Computed values

| Crystal | System | Method | Remark | Result |
|---|---|---|---|---|
| oxygen vacancy with incorporated nitrogen near the interface between amorphous Al$_2$O$_3$ and the amorphous InGaZn$_4$O$_7$ beneath it | a-Al$_2$O$_3$ side of interface 1, d = 5.2 Å | HSE06 | one site in one model; this method missed its lab check | thermodynamic transition level ε(+1/-1) relative to the valence band maximum of amorphous InGaZn$_4$O$_7$ 2.08 eV |
| N on O's site with added H near the interface of amorphous HfO2 on amorphous InGaZn4O7 | 0.5 Å into the amorphous InGaZn4O7 from interface 1 | r2SCAN | one site in one model; the glass itself may hold the carrier; the passivant doesn't stay bonded at the defect; a nearby site is lower; a lower state of another sort isn't counted; includes a wider rearrangement of the stack; its depth differs with its charge; the same calculation in HSE06 missed its lab check | thermodynamic transition level ε(+4/+3) relative to the valence band maximum of amorphous InGaZn$_4$O$_7$ 0.63 eV |